DFT results

reaction Ru(Cp)* → Ru(cyclo[CCHCHCHCH])* + H* on Ru(0001) precovered with 3.9 N per nm², A = 1.02 nm² by rev-vdW-DF2 (remark: this method missed its lab check on clean surfaces' barriers; the layer rearranges into a higher form than its reference, and a lower one may exist; the search may have missed a lower arrangement of the layer) => forward activation barrier from the adsorbed reactant 1.16 eV, reverse activation energy relative to the separately adsorbed products 0.46 eV